Sb2Te3, Te primary knock-on atom (PKA), tetradymite-type host, struck atom bonded to 3 Sb, 140-atom supercell, 0 K, lattice from r2SCAN+rVV10, kick about 3° from [11-20], 42° from a neighbour bond, straight-line path 0.2 Å from the Te atom 4.3 Å ahead, one MD trajectory after a 13.1 eV recoil by r2SCAN molecular dynamics → number of surviving Sb vacancies 0.00, number of surviving Te vacancies 1, number of displaced atoms remaining (interstitial, off-site or antisite) 2, number of replacement atoms (excluding antisites) 1, final distance of the primary recoil atom from its original lattice site 4.0 Å